1. zinc-blende indium(III) phosphide [F-43m, No. 216], Cr_In center: HSE06 nearest-neighbour distance dNN of Cr (neighbour: P), charge +1 2.36 angstrom, off-center displacement of Cr (charge state +1) 0.07 angstrom, nearest-neighbour distance dNN of Cr (neighbour: P), charge 0 2.40 angstrom, off-center displacement of Cr (charge state 0) 0.05 angstrom, nearest-neighbour distance dNN of Cr (neighbour: P), charge -1 2.42 angstrom, off-center displacement of Cr (charge state -1) 0.03 angstrom
2. zinc-blende gallium(III) phosphide, Cr_i center: HSE06 nearest-neighbour distance dNN of Cr (neighbour: P), charge +2 2.37 angstrom, nearest-neighbour distance dNN of Cr (neighbour: P), charge +1 2.42 angstrom, nearest-neighbour distance dNN of Cr (neighbour: P), charge 0 2.34 angstrom